Task: estimate the HSE06 on r²SCAN geometries result for an O atom (bonded to 1 In and 2 Ga; 2.45 Å from the defect) at an O vacancy holding one H (charge -1; as H on metal; the missing O was bonded to 1 In, 2 Ga and 1 Zn; nearest metals Zn at 1.5 Å, Ga at 1.8 Å, Ga at 2.1 Å, Zn at 2.6 Å and In at 3.6 Å) in amorphous InGaZnO_x (In/Ga/Zn molar ratio 2/3/1) (remark: such values missed their lab check; a learned potential made the glass; metals trap two of the electrons, and in HSE06 such forms are almost never as stable as charge +1).
Answer: ¹⁷O quadrupole coupling C_Q (eQV_zz/h) 6.60 MHz

Q: What does r²SCAN with semicore states give for an O atom (bonded to 1 In, 1 Ga and 2 Zn at 1.92 to 2.10 Å) in amorphous In-Ga-Zn oxide (In:Ga:Zn = 4:2:3) (defect-free, quenched sample 5) (remark: such values missed their lab check; a learned potential made the glass; the sign means little, as η is near 1)?
A: The ¹⁷O quadrupole coupling C_Q (eQV_zz/h) is 1.44 MHz.